Simulation summary

- Rh (Fm-3m), Si impurity on the (111) surface, unreconstructed stepped (332) surface, 12.3 Å wide terraces, close-packed B steps with triangular microfacets, one step-edge Rh replaced by Si every 8.0 Å along the edge: GGA-PBEsol vertical position with respect to the bulk-terminated step edge (positive upward) -0.25 Å, lateral distance from the unrelaxed step edge (positive towards the lower terrace) -0.23 Å, shortest silicon-rhodium distance 2.40 Å
- Co (Fm-3m), solute Cu on the (111) surface, unreconstructed, with the B step (close-packed, with a triangular microfacet), on the vicinal (332) surface with terraces 11.3 Å wide, one Cu per 7.3 Å of step, with Cu attached to the step as an adatom: GGA-PBEsol vertical position with respect to the bulk-terminated step edge (positive upward) -0.06 Å, lateral distance from the unrelaxed step edge (positive towards the lower terrace) 2.10 Å, shortest copper-cobalt distance 2.38 Å
- Cu (Fm-3m), Sb impurity on the (111) surface, substitutional Sb in the topmost Cu layer at the base of a close-packed step (type B, triangular microfacet), Sb–Sb spacing 7.6 Å along the step, unreconstructed vicinal (332) with 11.7 Å terraces: GGA-PBEsol vertical position with respect to the bulk-terminated step edge (positive upward) -1.74 Å, lateral distance from the unrelaxed step edge (positive towards the lower terrace) 0.97 Å, shortest antimony-copper distance 2.53 Å